Formula; Symmetry; Case; Method; Remark; Result
α-cristobalite SiO2(101) with 4.9 single silanols per nm²; -; gain peak (mostly the umbrella of CH3 bonded to C) in the infrared difference spectrum (after less before, reacting groups only, field normal to the surface, 20 cm-1 line width) of the step O-SiMe3* + AlMe2(OiPr) → O-AlMe(OiPr)* + SiMe4 (earlier: SiMe3(NMe2) binds at O-H and loses NMe2 as HNMe2), 1.6 nm² cell; r2SCAN+rVV10; "such values missed their lab check in r2SCAN+rVV10; the product may have lower forms"; harmonic vibrational wavenumber ν̃ 1382 cm-1
GaN; -; beryllium at an interstitial site (Be_i), charge +2, C3v symmetry, local vibrational mode: the 3rd highest of 3, 2-fold degenerate, in a phonon gap; RPBE at r2SCAN's lattice; its lab check passed, but had no case like this; ω_harm 444 cm-1
β-Si3N4(0001) with 6.0 NH2 and 6.0 NH per nm²; -; band of the scissor of NH2 bonded to Si (2 modes per cell) at the reacting site after the step N-H* + RuCp2 → N-Ru(C5H5)* + CpH, 1.5 nm² cell; rev-vdW-DF2; "such values missed their lab check in r2SCAN+rVV10; the product may have lower forms"; harmonic band position averaged over modes with intensities as weights 1453 cm-1
bare (0001)-oriented Ru; -; "band of the skeletal bend at CH bonded to two C and two Ru (mixed with the skeletal bend at CH bonded to two C and Ru; Ru-C stretch of CH bonded to two C and Ru; one mode per cell) at the reacting site after the step RuCp2 → Ru(C5H5)* + C5H5*, 1.0 nm² per periodic cell"; rev-vdW-DF2; "such values missed their lab check in r2SCAN+rVV10; the product may have lower forms"; harmonic vibrational wavenumber ν̃ 585 cm-1
polar orthorhombic HfO2; Pca21; silicon replacing hafnium complexed with fluorine replacing oxygen (Si_Hf–F_O), charge +1, at a 3-fold site of O, C1 symmetry, local vibrational mode: the 3rd highest of 3, mostly of atoms other than the defect's Si and F; DFT-r2SCAN; its lab check passed, but had no case like this; "ω_harm 849 cm-1; harmonic frequency with the defect's ²⁸Si replaced by ³⁰Si 849 cm-1"
otherwise H-covered Si(001)-2×1; -; "band of the Si-Cl stretch of Cl bonded to Si (mixed with the motion of the slab's own bonds; rock of SiH3 bonded to Si; one mode per cell) at the reacting site after the step SiH3Cl(g) → SiH3* + Cl* (at the two atoms of one dimer (bare Si and bare Si)), 2.4 nm² cell"; rev-vdW-DF2; the product may have lower forms; harmonic vibrational wavenumber ν̃ 480 cm-1